Calculated properties

aqueous [WOF$_6$]²⁻ ion, pentagonal bipyramidal, S = 0 | ωB97M-V/SMD//B3LYP-D4 with no outer waters | W IAO atomic charge 2.35 e | average intrinsic atomic orbital (IAO) charge per F ligand -0.61 e | O(oxo) IAO charge -0.68 e